Relaxed structures from a DFT study of Ti substituting for Al at the coincidence interface of RuAl(110) with Si-terminated 3C-SiC(111)

They can include metastable forms and reference structures, such as a clean host or a free molecule. Learned potentials proposed many of the starting structures, and made any amorphous part.

A periodic cell (Al77C80Ru78Si80Ti), relaxed in r2SCAN with the first 66 atoms held:
316
Lattice="-8.9482 8.4365 0 -5.9655 -12.6547 0 -0.5415 -0.1772 22.9711" pbc="T T T"
Si -8.289 -10.577 20.204
Si -5.266 -9.76 20.234
Si -10.53 -8.459 20.198
Si -4.512 -6.818 20.2
Si -12.781 -6.377 20.186
Si -9.772 -5.571 20.23
Si -6.78 -4.674 20.187
Si -14.988 -4.277 20.176
Si -3.815 -3.89 20.176
Si -11.979 -3.455 20.225
Si -9.026 -2.583 20.207
Si -6.049 -1.75 20.206
Si -3.044 -0.958 20.249
Si -11.249 -0.465 20.199
Si -8.294 0.38 20.213
Si -5.274 1.254 20.211
Si -10.504 2.497 20.154
Si -7.533 3.328 20.23
Si -9.776 5.386 20.202
Si -7.515 -7.658 20.253
C -7.003 -9.369 20.807
C -9.242 -7.257 20.842
C -3.278 -5.556 20.793
C -11.516 -5.171 20.834
C -8.513 -4.281 20.769
C -5.529 -3.414 20.829
C -2.553 -2.675 20.818
C -10.742 -2.168 20.755
C -12.961 -0.067 20.777
C -10.011 0.809 20.804
C -7.011 1.589 20.839
C -9.258 3.713 20.79
C -6.299 4.602 20.774
C -8.579 6.693 20.828
C -6.235 -6.356 20.936
C -13.73 -3.068 20.883
C -7.768 -1.312 20.882
C -4.812 -0.457 20.858
C -1.851 0.372 20.894
C -4.04 2.533 20.858
Ru -6.372 -0.106 22.499
Ru -6.388 -4.475 22.636
Ru -15.377 -4.432 22.608
Ru -3.488 -0.151 22.619
Ru -9.481 -8.559 22.699
Ru -6.478 -8.618 22.744
Ru -3.326 -4.41 22.695
Ru -9.369 -4.341 22.678
Ru -9.439 -0.077 22.74
Al -11.008 1.851 22.734
Al -10.937 -6.439 22.801
Ru -12.351 -4.352 22.76
Al -4.968 -2.362 22.795
Al -2.024 -2.256 22.817
Al -10.909 -2.214 22.808
Al -7.884 -2.237 22.832
Al -7.847 1.945 22.787
Ru -6.439 4.141 22.818
Al -7.944 6.161 22.79
Al -7.885 -10.7 22.891
Al -7.975 -6.51 22.857
Al -4.991 -6.472 22.894
Al -13.923 -2.303 22.874
Ru -12.575 -0.149 22.872
Al -4.851 2.02 22.853
Ru -9.382 3.953 22.886
Al -7.364 -4.184 1.831
Al -4.384 -4.205 1.836
Ru -5.876 -2.086 1.835
Ru -8.897 2.18 1.824
Ru -8.88 6.319 1.836
Ru -5.9 -10.546 1.91
Al -10.314 -8.412 1.906
Al -7.408 -8.41 1.866
Ru -11.854 -6.305 1.898
Ru -8.892 -6.271 1.892
Ru -5.912 -6.304 1.933
Al -13.354 -4.203 1.899
Al -10.399 -4.17 1.911
Ru -11.868 -2.058 1.889
Ru -8.865 -2.085 1.859
Ru -2.929 -2.064 1.862
Al -10.329 0.02 1.908
Al -7.371 0.028 1.858
Al -4.416 0.02 1.85
Al -1.391 0 1.889
Ru -11.863 2.103 1.907
Ru -5.875 2.127 1.855
Ru -2.89 2.097 1.906
Al -4.472 -8.421 1.99
Al -7.346 4.247 1.989
Al -10.449 4.253 1.954
Al -7.359 -10.543 4.035
Ru -8.853 -8.426 3.993
Ru -5.914 -8.424 4.032
Al -10.36 -6.306 4.013
Al -7.387 -6.301 4.02
Al -4.398 -6.315 4.048
Ru -14.834 -4.213 3.996
Ru -11.87 -4.2 3.999
Ru -8.866 -4.188 3.968
Ru -5.877 -4.192 3.961
Ru -2.936 -4.2 4.006
Al -13.351 -2.085 4.036
Al -10.374 -2.079 3.994
Al -7.374 -2.081 3.979
Al -4.389 -2.082 4
Al -1.419 -2.095 3.998
Ru -11.855 0.029 4.026
Ru -8.868 0.036 3.976
Ru -5.889 0.021 3.957
Ru -2.9 0.012 3.985
Al -10.366 2.134 4.022
Al -7.404 2.135 3.98
Al -4.394 2.122 4.005
Ru -8.894 4.237 4
Ru -5.868 4.233 3.997
Al -7.395 6.335 3.996
Al -7.373 -4.193 6.048
Al -10.348 -8.424 6.082
Al -7.365 -8.432 6.123
Al -4.401 -8.412 6.134
Ru -11.869 -6.304 6.104
Ru -8.85 -6.31 6.112
Al -13.358 -4.198 6.108
Al -10.36 -4.196 6.052
Al -4.395 -4.201 6.116
Ru -8.885 -2.081 6.085
Ru -5.877 -2.096 6.092
Ru -2.887 -2.096 6.149
Al -10.358 0.036 6.102
Al -7.382 0.022 6.074
Al -4.39 0.009 6.065
Al -1.403 0.007 6.111
Ru -8.881 2.146 6.146
Ru -5.909 2.125 6.082
Ru -2.888 2.103 6.109
Al -10.376 4.236 6.117
Al -7.386 4.235 6.065
Ru -8.875 6.334 6.141
Ru -5.874 -10.53 6.174
Ru -5.888 -6.319 6.164
Ru -11.854 -2.07 6.151
Ru -11.855 2.14 6.177
Ru -8.874 -4.209 8.127
Al -7.395 -2.083 8.119
Ru -5.856 -0.001 8.15
Al -4.421 2.123 8.101
Al -7.376 -10.558 8.247
Ru -8.845 -8.443 8.18
Al -10.334 -6.328 8.159
Ru -14.839 -4.237 8.244
Ru -11.818 -4.202 8.172
Ru -5.926 -4.234 8.189
Al -10.36 -2.058 8.222
Al -4.388 -2.133 8.228
Ru -2.919 -0.032 8.233
Ru -8.868 0.052 8.201
Al -7.355 2.13 8.24
Ru -8.844 4.265 8.227
Ru -5.91 4.254 8.155
Ru -5.851 -8.399 8.313
Al -7.393 -6.339 8.287
Al -4.416 -6.289 8.328
Ru -2.886 -4.189 8.28
Al -13.308 -2.091 8.285
Al -1.403 -2.098 8.328
Ru -11.866 0.083 8.288
Al -10.339 2.159 8.327
Al -7.374 6.371 8.281
Al -10.384 -8.421 10.11
Al -7.406 -8.529 10.228
Al -13.222 -4.154 10.18
Al -7.508 -4.198 10.176
Al -4.519 -4.188 10.156
Al -10.271 -4.119 10.19
Al -10.349 0.089 10.245
Al -7.271 0.052 10.188
Al -10.21 4.235 10.227
Al -7.331 4.265 10.207
Ru -8.823 -2.051 10.284
Ru -5.98 -2.108 10.254
Al -4.433 -0.138 10.273
Al -1.493 0.016 10.254
Ru -5.709 2.088 10.323
Ru -2.992 2.085 10.33
Ru -5.875 -10.601 10.371
Ti -4.342 -8.479 10.408
Ru -11.789 -6.313 10.357
Ru -9.005 -6.323 10.385
Ru -11.783 -2.1 10.439
Ru -8.747 2.091 10.537
Ru -11.924 2.271 10.644
Ru -6.057 -6.257 10.774
Ru -8.809 6.527 10.779
Ru -2.888 -2.312 10.863
Si -10.4 2.413 12.535
Si -8.318 -10.538 12.602
Si -5.411 -9.793 12.59
Si -7.612 -7.569 12.649
Si -4.537 -6.782 12.6
Si -12.745 -6.386 12.557
Si -9.757 -5.515 12.58
Si -15.02 -4.188 12.616
Si -12.012 -3.305 12.617
Si -9.054 -2.534 12.613
Si -6.081 -1.653 12.575
Si -11.32 -0.566 12.626
Si -5.364 1.327 12.624
Si -7.626 3.246 12.617
Si -10.583 -8.494 12.677
Si -6.8 -4.62 12.668
Si -3.863 -3.775 12.654
Si -3.13 -0.776 12.705
Si -8.34 0.486 12.653
Si -9.817 5.434 12.671
C -3.288 -5.499 13.138
C -6.309 -6.34 13.209
C -11.521 -5.064 13.198
C -2.595 -2.518 13.218
C -13.067 -0.065 13.205
C -8.535 6.723 13.171
C -7.097 -9.273 13.291
C -9.334 -7.209 13.302
C -8.538 -4.234 13.281
C -5.566 -3.365 13.29
C -13.763 -2.993 13.313
C -7.805 -1.247 13.265
C -4.852 -0.387 13.29
C -1.834 0.424 13.29
C -10.086 0.747 13.307
C -4.078 2.512 13.347
C -9.327 3.763 13.306
C -6.362 4.574 13.255
C -10.75 -2.163 13.389
C -7.069 1.652 13.388
Si -3.307 -5.534 15.105
Si -11.527 -5.092 15.124
Si -13.039 -0.054 15.131
Si -8.547 6.707 15.133
Si -7.075 -9.296 15.172
Si -9.304 -7.208 15.187
Si -6.301 -6.364 15.153
Si -8.543 -4.243 15.165
Si -5.568 -3.39 15.167
Si -13.771 -2.989 15.177
Si -2.604 -2.547 15.164
Si -10.771 -2.151 15.22
Si -7.805 -1.276 15.163
Si -4.835 -0.418 15.176
Si -1.838 0.408 15.178
Si -10.051 0.779 15.175
Si -7.06 1.657 15.221
Si -4.071 2.508 15.211
Si -9.31 3.755 15.172
Si -6.328 4.592 15.154
C -5.045 -5.104 15.736
C -6.557 -10.993 15.797
C -8.788 -8.885 15.835
C -5.806 -8.052 15.781
C -11.045 -6.785 15.774
C -8.033 -5.946 15.779
C -13.272 -4.693 15.764
C -10.277 -3.855 15.813
C -7.293 -2.98 15.792
C -4.32 -2.125 15.784
C -12.523 -1.73 15.798
C -1.335 -1.306 15.762
C -9.526 -0.888 15.826
C -6.554 -0.034 15.833
C -3.565 0.808 15.823
C -11.793 1.217 15.753
C -8.812 2.064 15.802
C -5.81 2.922 15.824
C -11.05 4.186 15.753
C -8.059 5.02 15.774
Si -6.55 -10.997 17.685
Si -8.782 -8.885 17.714
Si -5.794 -8.063 17.692
Si -11.035 -6.791 17.674
Si -8.03 -5.955 17.687
Si -5.047 -5.114 17.651
Si -13.264 -4.69 17.666
Si -10.274 -3.852 17.701
Si -7.291 -2.989 17.681
Si -4.314 -2.147 17.684
Si -12.51 -1.732 17.689
Si -1.333 -1.32 17.68
Si -9.525 -0.885 17.694
Si -6.548 -0.033 17.709
Si -3.563 0.806 17.706
Si -11.776 1.21 17.659
Si -8.789 2.058 17.683
Si -5.801 2.925 17.697
Si -11.038 4.171 17.66
Si -8.048 5.007 17.677
C -8.28 -10.592 18.324
C -5.289 -9.765 18.318
C -10.52 -8.47 18.304
C -7.512 -7.63 18.338
C -4.553 -6.796 18.298
C -12.779 -6.377 18.293
C -9.772 -5.548 18.319
C -6.774 -4.693 18.287
C -15.008 -4.264 18.291
C -3.818 -3.846 18.277
C -12.02 -3.438 18.308
C -9.012 -2.58 18.313
C -6.04 -1.73 18.321
C -3.066 -0.897 18.336
C -11.259 -0.47 18.288
C -8.28 0.371 18.323
C -5.289 1.233 18.327
C -10.53 2.475 18.268
C -7.537 3.312 18.313
C -9.783 5.424 18.289

A periodic cell (Al77C80Ru78Si80Ti), relaxed in r2SCAN with the first 66 atoms held:
316
Lattice="-8.9482 8.4365 0 -5.9655 -12.6547 0 -0.5415 -0.1772 22.9711" pbc="T T T"
Si -8.289 -10.577 20.204
Si -5.266 -9.76 20.234
Si -10.53 -8.459 20.198
Si -4.512 -6.818 20.2
Si -12.781 -6.377 20.186
Si -9.772 -5.571 20.23
Si -6.78 -4.674 20.187
Si -14.988 -4.277 20.176
Si -3.815 -3.89 20.176
Si -11.979 -3.455 20.225
Si -9.026 -2.583 20.207
Si -6.049 -1.75 20.206
Si -3.044 -0.958 20.249
Si -11.249 -0.465 20.199
Si -8.294 0.38 20.213
Si -5.274 1.254 20.211
Si -10.504 2.497 20.154
Si -7.533 3.328 20.23
Si -9.776 5.386 20.202
Si -7.515 -7.658 20.253
C -7.003 -9.369 20.807
C -9.242 -7.257 20.842
C -3.278 -5.556 20.793
C -11.516 -5.171 20.834
C -8.513 -4.281 20.769
C -5.529 -3.414 20.829
C -2.553 -2.675 20.818
C -10.742 -2.168 20.755
C -12.961 -0.067 20.777
C -10.011 0.809 20.804
C -7.011 1.589 20.839
C -9.258 3.713 20.79
C -6.299 4.602 20.774
C -8.579 6.693 20.828
C -6.235 -6.356 20.936
C -13.73 -3.068 20.883
C -7.768 -1.312 20.882
C -4.812 -0.457 20.858
C -1.851 0.372 20.894
C -4.04 2.533 20.858
Ru -6.372 -0.106 22.499
Ru -6.388 -4.475 22.636
Ru -15.377 -4.432 22.608
Ru -3.488 -0.151 22.619
Ru -9.481 -8.559 22.699
Ru -6.478 -8.618 22.744
Ru -3.326 -4.41 22.695
Ru -9.369 -4.341 22.678
Ru -9.439 -0.077 22.74
Al -11.008 1.851 22.734
Al -10.937 -6.439 22.801
Ru -12.351 -4.352 22.76
Al -4.968 -2.362 22.795
Al -2.024 -2.256 22.817
Al -10.909 -2.214 22.808
Al -7.884 -2.237 22.832
Al -7.847 1.945 22.787
Ru -6.439 4.141 22.818
Al -7.944 6.161 22.79
Al -7.885 -10.7 22.891
Al -7.975 -6.51 22.857
Al -4.991 -6.472 22.894
Al -13.923 -2.303 22.874
Ru -12.575 -0.149 22.872
Al -4.851 2.02 22.853
Ru -9.382 3.953 22.886
Al -7.372 -4.181 1.832
Al -4.391 -4.2 1.838
Ru -5.882 -2.082 1.837
Ru -8.903 2.185 1.822
Ru -8.888 6.327 1.837
Ru -5.906 -10.542 1.91
Al -10.324 -8.407 1.906
Al -7.417 -8.406 1.863
Ru -11.863 -6.298 1.898
Ru -8.901 -6.266 1.888
Ru -5.919 -6.299 1.93
Al -13.365 -4.198 1.902
Al -10.406 -4.166 1.91
Ru -11.875 -2.055 1.889
Ru -8.871 -2.083 1.859
Ru -2.935 -2.058 1.864
Al -10.333 0.024 1.904
Al -7.377 0.031 1.858
Al -4.423 0.023 1.852
Al -1.4 0.006 1.893
Ru -11.867 2.11 1.905
Ru -5.881 2.132 1.855
Ru -2.897 2.101 1.904
Al -4.48 -8.415 1.986
Al -10.456 4.261 1.954
Al -7.355 4.254 1.989
Al -7.375 -10.532 4.032
Ru -8.87 -8.413 3.989
Ru -5.93 -8.412 4.023
Al -10.381 -6.295 4.009
Al -7.405 -6.287 4.011
Al -4.411 -6.301 4.037
Ru -14.851 -4.201 4.002
Ru -11.886 -4.189 3.999
Ru -8.886 -4.176 3.969
Ru -5.893 -4.178 3.961
Ru -2.948 -4.185 4.008
Al -13.367 -2.074 4.036
Al -10.387 -2.069 3.993
Al -7.388 -2.071 3.985
Al -4.4 -2.072 4.009
Al -1.435 -2.082 4.008
Ru -11.866 0.04 4.016
Ru -8.881 0.044 3.975
Ru -5.904 0.028 3.958
Ru -2.916 0.022 3.992
Al -10.374 2.146 4.014
Al -7.419 2.146 3.976
Al -4.409 2.133 4.003
Ru -5.888 4.244 3.997
Ru -8.908 4.252 4.003
Al -7.415 6.347 3.999
Al -7.402 -4.176 6.049
Al -10.376 -8.408 6.072
Al -7.391 -8.41 6.11
Al -4.42 -8.395 6.117
Ru -11.899 -6.288 6.103
Ru -8.879 -6.291 6.1
Ru -5.913 -6.293 6.14
Al -13.381 -4.178 6.111
Al -10.388 -4.182 6.062
Al -4.409 -4.186 6.113
Ru -11.874 -2.058 6.143
Ru -8.91 -2.068 6.089
Ru -5.894 -2.086 6.102
Al -10.382 0.046 6.102
Al -7.399 0.031 6.077
Al -4.412 0.022 6.065
Al -1.428 0.024 6.121
Ru -5.932 2.137 6.077
Ru -2.909 2.116 6.111
Ru -8.9 2.154 6.143
Al -10.391 4.251 6.123
Al -7.416 4.252 6.067
Ru -5.902 -10.515 6.17
Ru -2.903 -2.078 6.174
Ru -11.866 2.157 6.153
Ru -8.905 6.36 6.16
Al -10.376 -6.29 8.145
Ru -8.907 -4.183 8.135
Al -7.422 -2.071 8.121
Al -4.454 2.144 8.087
Ru -5.94 4.271 8.148
Al -7.414 -10.513 8.238
Ru -8.895 -8.414 8.168
Ru -11.872 -4.175 8.182
Ru -5.951 -4.232 8.184
Al -4.402 -2.127 8.248
Al -10.401 -2.037 8.244
Ru -5.865 0.007 8.157
Ru -11.884 0.104 8.247
Ru -8.89 0.061 8.198
Al -7.373 2.136 8.24
Ru -8.871 4.263 8.236
Ru -5.909 -8.365 8.256
Al -7.434 -6.313 8.267
Al -4.43 -6.283 8.288
Ru -14.894 -4.203 8.283
Ru -2.919 -4.193 8.28
Al -13.331 -2.051 8.275
Ru -2.933 -0.005 8.28
Al -10.363 2.161 8.321
Al -7.419 6.385 8.28
Al -1.433 -2.099 8.373
Al -10.444 -8.358 10.106
Al -7.462 -8.453 10.187
Al -7.53 -4.206 10.182
Al -4.556 -4.206 10.161
Al -13.305 -4.104 10.21
Al -10.326 -4.062 10.198
Al -10.405 0.088 10.237
Al -7.291 0.057 10.184
Al -10.25 4.208 10.23
Al -7.346 4.256 10.206
Al -4.413 -8.39 10.286
Ru -11.846 -6.258 10.341
Ru -6.012 -2.115 10.251
Ru -8.838 -2.038 10.296
Al -4.469 -0.15 10.297
Ti -1.51 0.14 10.348
Ru -5.711 2.097 10.327
Ru -3.046 2.156 10.332
Ru -5.892 -10.485 10.358
Ru -9.065 -6.274 10.363
Ru -11.838 -2.042 10.463
Ru -8.77 2.078 10.536
Ru -11.972 2.254 10.665
Ru -8.839 6.446 10.713
Ru -6.091 -6.294 10.837
Ru -2.924 -2.338 10.831
Si -10.393 2.402 12.538
Si -8.29 -10.533 12.589
Si -5.345 -9.774 12.588
Si -4.506 -6.835 12.62
Si -12.724 -6.398 12.557
Si -9.746 -5.515 12.577
Si -14.952 -4.203 12.623
Si -3.849 -3.797 12.648
Si -11.987 -3.3 12.622
Si -9.036 -2.541 12.627
Si -6.069 -1.669 12.572
Si -11.314 -0.591 12.641
Si -5.351 1.319 12.625
Si -7.608 3.24 12.613
Si -10.558 -8.516 12.666
Si -7.582 -7.586 12.66
Si -6.784 -4.632 12.68
Si -3.121 -0.803 12.68
Si -8.33 0.472 12.656
Si -9.795 5.429 12.66
C -3.275 -5.519 13.138
C -6.28 -6.356 13.207
C -11.503 -5.069 13.199
C -2.577 -2.536 13.208
C -1.803 0.407 13.225
C -6.336 4.562 13.249
C -8.506 6.709 13.179
C -7.061 -9.284 13.283
C -9.311 -7.218 13.284
C -8.52 -4.245 13.286
C -5.55 -3.379 13.292
C -13.732 -2.99 13.324
C -7.788 -1.256 13.272
C -4.835 -0.399 13.281
C -13.034 -0.079 13.284
C -10.073 0.736 13.31
C -4.052 2.495 13.345
C -9.311 3.755 13.302
C -10.723 -2.176 13.41
C -7.056 1.642 13.384
Si -3.294 -5.547 15.108
Si -11.513 -5.098 15.125
Si -6.31 4.583 15.149
Si -8.528 6.697 15.133
Si -7.054 -9.304 15.17
Si -9.289 -7.215 15.178
Si -6.284 -6.375 15.158
Si -8.53 -4.251 15.169
Si -5.556 -3.4 15.168
Si -13.749 -2.992 15.183
Si -2.592 -2.559 15.155
Si -10.755 -2.16 15.234
Si -7.791 -1.283 15.168
Si -4.821 -0.427 15.168
Si -13.018 -0.063 15.167
Si -1.817 0.398 15.15
Si -10.039 0.772 15.179
Si -7.047 1.65 15.219
Si -4.053 2.499 15.207
Si -9.296 3.747 15.169
C -5.032 -5.113 15.737
C -1.322 -1.313 15.747
C -11.038 4.178 15.75
C -6.544 -11.004 15.788
C -8.772 -8.892 15.828
C -5.795 -8.059 15.794
C -11.03 -6.792 15.769
C -8.019 -5.955 15.777
C -13.257 -4.7 15.767
C -10.263 -3.865 15.821
C -7.28 -2.988 15.794
C -4.307 -2.133 15.78
C -12.505 -1.741 15.82
C -9.511 -0.894 15.833
C -6.538 -0.04 15.831
C -3.544 0.797 15.808
C -11.774 1.214 15.772
C -8.798 2.057 15.802
C -5.794 2.914 15.82
C -8.043 5.01 15.773
Si -6.544 -11.004 17.681
Si -8.774 -8.889 17.711
Si -5.789 -8.068 17.698
Si -11.026 -6.796 17.672
Si -8.022 -5.961 17.687
Si -5.039 -5.12 17.653
Si -13.255 -4.695 17.668
Si -10.266 -3.858 17.706
Si -7.283 -2.994 17.682
Si -4.307 -2.152 17.682
Si -12.5 -1.739 17.699
Si -1.326 -1.322 17.674
Si -9.516 -0.888 17.698
Si -6.539 -0.036 17.708
Si -3.551 0.799 17.699
Si -11.765 1.208 17.667
Si -8.78 2.054 17.684
Si -5.792 2.92 17.694
Si -11.03 4.167 17.658
Si -8.039 5.002 17.675
C -8.273 -10.596 18.321
C -5.284 -9.771 18.319
C -10.512 -8.474 18.302
C -7.508 -7.634 18.34
C -4.546 -6.8 18.301
C -12.771 -6.382 18.293
C -9.765 -5.554 18.32
C -6.767 -4.698 18.287
C -15.002 -4.268 18.288
C -3.811 -3.849 18.276
C -12.012 -3.445 18.315
C -9.004 -2.584 18.315
C -6.033 -1.733 18.32
C -3.059 -0.901 18.333
C -11.25 -0.473 18.294
C -8.271 0.369 18.324
C -5.278 1.228 18.323
C -10.52 2.474 18.272
C -7.528 3.308 18.312
C -9.776 5.421 18.285
